{"formula": "diamond cubic Si", "sg": "Fd-3m", "case": "In on Si's site next to a vacancy of Si, net spin 2 μB at charge -1 and 1 μB at charge -2", "xc": "HISS + one-dimensional multiphonon theory with HSE06 coupling", "remark": "it has rearranged away from the named sites; the spin is unsure; such values missed their lab check badly, and real capture can be far faster", "direct multiphonon capture cross-section at 300 K (electron capture at charge -1) [cm²]": 1.1e-16}
{"formula": "gaseous WF3Cl2", "case": "name: dichlorotrifluorotungsten", "xc": "binary-encounter-Bethe (BEB) theory on Hartree-Fock orbitals with an ωB97M-V threshold", "remark": "not checked against measurements; Hartree-Fock's electronic state may differ from DFT's", "total electron-impact ionization cross section at 70 eV [Å²]": 11.4, "total electron-impact ionization cross section at 100 eV [Å²]": 11.7, "total electron-impact ionization cross section at 200 eV [Å²]": 10.0, "total electron-impact ionization cross section at 500 eV [Å²]": 6.30, "total electron-impact ionization cross section at 1000 eV [Å²]": 3.93}
{"formula": "the gas-phase abstraction AlH(CH3)2 + NH2 → AlH(CH2)(CH3) + NH3", "xc": "r2SCAN-D4//ωB97X-D3(BJ)", "remark": "the same calculation in ωB97M-V missed its lab check on activation energies; the saddle lies below the separated products", "activation enthalpy at 298 K (from separated reactants, doublet path) [kJ/mol]": -57.6}
{"formula": "hydroxylated β-Ga2O3(010), with 5.8 terminal OH and 5.8 bridging OH per nm²", "case": "reaction O-H* + SnCl4 → O-SnCl3* + HCl (first ligand exchange), 1.37 nm² cell", "xc": "ωB97M-V//r2SCAN+rVV10", "remark": "not checked against measurements", "adsorption energy before reaction (negative if bound) [eV]": -1.81, "reaction energy (from the separated reactants to the separated products) [eV]": -0.43, "reaction energy (from the separated reactants to the separated products, at the best site found) [eV]": -1.34, "reaction energy (from the separated reactants to the adsorbed products, before desorption) [eV]": -0.57, "desorption energy of the gaseous product [eV]": 0.14}
{"formula": "AlMe2(OiPr) adsorbed on α-cristobalite SiO2(101) with 4.9 Si-CH3 per nm²", "case": "coverage 0.61 per nm², intact", "xc": "r2SCAN+rVV10", "deformation energy of the surface [eV]": 0.02, "deformation energy of the adsorbate [eV]": 0.03, "interaction energy of the deformed adsorbate and surface [eV]": -0.55, "nonlocal dispersion term of the adsorption energy [eV]": -0.32}
{"formula": "H interstitial in amorphous In-Ga-Zn-O (In:Ga:Zn = 1:3:6)", "xc": "HISS", "remark": "a learned potential made the glass; not checked against measurements; only 16 of 32 sites gave a value; a larger cell would probably lower r2SCAN's barrier at some sites", "standard deviation over sites of the lowest single-hop barrier (charge -1, from H on metal to a hydroxyl) [eV]": 0.35}
{"formula": "ZnInGaO₄", "sg": "R3m, rhombohedral", "case": "Ca_Ga, ordered cell, q = -1, no phonon-electron scattering, n_def = 1e20 cm⁻³, isotropic average", "xc": "HSE06 (partly with r2SCAN force constants) + T-matrix and Boltzmann transport", "remark": "the same calculation in r2SCAN missed its lab check on dopants that give free carriers; the defect's scattering is probably a little low; the real, disordered material conducts heat much less well", "lattice thermal conductivity at 300 K (with only the defect's force-constant change) [W/(m K)]": 22.4}
{"formula": "amorphous indium-gallium oxide (3:1 In:Ga)", "case": "O atom (bonded to 3 In and 1 Ga; 2.96 Å from the defect) at an O vacancy (charge +2; the missing O was bonded to 3 In; nearest metals In at 2.3 Å, In at 2.5 Å, In at 2.6 Å, In at 2.6 Å and Ga at 3.5 Å)", "xc": "LAK on r2SCAN geometries", "remark": "such values missed their lab check; a learned potential made the glass", "quadrupole coupling C_Q of ¹⁷O [MHz]": -2.15}
{"formula": "pyridine adsorbed on fluorinated anatase TiO2(101), with 5.2 terminal F and 5.2 bridging F per nm²", "case": "molecular adsorbate, areal density 0.86 nm⁻²", "xc": "r2SCAN+rVV10", "shortest bond from adsorbate N to surface Ti [Å]": 2.28}
{"formula": "amorphous In-Ga-Zn-O (In:Ga:Zn = 1:1:2)", "case": "O atom (bonded to 1 In and 2 Zn; 1.70 Å from the defect) at interstitial H (charge +1; as a hydroxyl; nearest metals Zn at 2.2 Å, Zn at 2.5 Å, In at 2.6 Å, In at 2.8 Å and In at 2.8 Å)", "xc": "LAK on r2SCAN geometries", "remark": "such values missed their lab check; a learned potential made the glass", "quadrupole coupling C_Q of ¹⁷O [MHz]": 3.07}
{"formula": "polar orthorhombic (Pca2_1) Hf₀.₅Zr₀.₅O₂, La on 3.12% of cation sites, Sc on 3.12% of cation sites, compensating O vacancies on 1.56% of O sites", "case": "unstressed, one Hf₁₅Zr₁₅LaScO₆₃ SQS, uniform polarization inversion, polar → tetragonal → reversed polar", "xc": "r2SCAN+rVV10", "remark": "not checked against measurements; the tetragonal structure is distorted", "switching barrier [meV per formula unit]": 55.8, "energy of the reversed state relative to the start, with the dopants left in place [meV per formula unit]": 27.1, "spontaneous polarization (half the charge switched along c) [μC/cm²]": 48.5}
{"formula": "m-HfO₂", "case": "P_O, O site with 3 Hf ligands, mean bond length 2.08 Å, net spin moment 0 μB when the charge is +1 and 1 μB when it is 0", "xc": "HSE", "remark": "it has rearranged away from the named sites; a lower electronic state was found; one charge is never the lowest (negative U); the carrier changes its orbital on the way; from an extrapolated curve; such barriers missed their lab check, and real ones can be far lower", "classical capture barrier from the configuration-coordinate curves (electron capture at charge +1) [eV]": 0.00}
{"formula": "β-Si3N4(0001) with 6.0 NH2 and 6.0 NH per nm²", "case": "reaction N-H* + GaEt3 → N-GaEt2* + C2H6 (first ligand exchange), 1.50 nm² cell", "xc": "transition-state theory on r2SCAN+rVV10", "remark": "this method missed its lab check on barriers", "log10 of the rate constant of crossing the barrier in s⁻¹ (from the adsorbed state, 100 °C)": -4.3, "log10 of the rate constant of crossing the barrier in s⁻¹ (from the adsorbed state, 200 °C)": -0.8, "log10 of the rate constant of crossing the barrier in s⁻¹ (from the adsorbed state, 300 °C)": 1.6, "log10 of the rate constant of crossing the barrier in s⁻¹ (from the adsorbed state, 400 °C)": 3.2}
{"formula": "W(110) (clean surface)", "case": "reaction HfCp(NMe2)3 → Hf(C5H5)(NMe2)2* + NMe2* (HfCp(NMe2)3 = (cyclopentadienyl)tris(dimethylamido)hafnium) at a full inhibitor layer of acetylacetone (enol) (bound by Hacac → C5H7O2* + ½ H2; 2.7 per nm²), cell footprint 1.48 nm², gas pressure set to 10 Pa", "xc": "transition-state theory on r2SCAN+rVV10", "remark": "not checked against measurements; from a constrained structure, not a true saddle; with estimated vibrations", "log10 of the prefactor of the reaction from the adsorbed state in s⁻¹ (250 °C)": 8.2, "log10 of the rate constant of the reaction from the adsorbed state in s⁻¹ (250 °C)": -52.0}
{"formula": "Cu(111) (clean surface)", "case": "reaction Hf(OtBu)4 → Hf(OtBu)3* + OtBu* (Hf(OtBu)4 = tetrakis(tert-butoxo)hafnium) at a full inhibitor layer of ethanol (bound by EtOH → C2H5O* + ½ H2; 4.7 per nm²), less one molecule per cell,, simulation cell cross-section 1.48 nm²", "xc": "r2SCAN+rVV10", "remark": "includes a rearrangement of the surface; the inhibitors move aside, over an unknown barrier", "Bader charge of the reacting Cu atom at the transition state [e]": 0.33, "Bader charge of the reacting Hf atom at the transition state [e]": 2.63, "Bader charge of the reacting O atom at the transition state [e]": -1.13}
{"formula": "gaseous SiHF2I⁻", "case": "doublet, anion of: difluoroiodosilane", "xc": "ωB97X-D3(BJ)", "Si-H distance [Å]": 1.500, "shortest Si-F distance (center to ligand) [Å]": 1.634, "longest Si-F distance (center to ligand) [Å]": 1.666, "Si-I distance [Å]": 2.826, "F-Si-F angle [degrees]": 98, "smallest F-Si-H angle [degrees]": 100}